Simulation summary

orthorhombic Ti₂PtNiSi₂ (space group Pmc2₁)
functional: DFT-PBE
volume: 14.1 Å³/atom

(001) orthorhombic Ta₂WSi₆ surface (space group C222), film thickness 6.5 Å
functional: DFT-PBEsol
work function: 4.14 eV

B2 NiAl
functional: DFT (r2SCAN)
D(E) averaged from about 0.4 eV below to about 0.4 eV above EF: 0.427 states/eV per atom

(100) orthorhombic PtNiGeSi surface (space group Pmn2₁), film thickness 3.6 Å
functional: DFT-PBEsol
computed E_gap: 0.00 eV

orthorhombic GeAsSe (space group Pnna), ultrathin sheet, layer count 1
functional: HSEsol
CBM depth below vacuum: 3.53 eV

(010) orthorhombic ZrSiC₂ surface (space group Pmc2₁), film thickness 6.2 Å
functional: DFT-PBE
CBM depth below vacuum: 3.46 eV

monoclinic Sn₂PtS₄Se₂ (space group C2/m), ultrathin sheet, layer count 1
functional: SevenNet-l3i5+D3(BJ) (machine-learned potential)
cleavage energy: 0.42 J/m^2

Ag (space group R-3m)
functional: r2SCAN+D4
D(E) averaged from about 0.2 eV below to about 0.2 eV above EF: 0.263 states/eV per atom
mean magnitude of the group velocity on the Fermi surface: 14.01 10⁵ m/s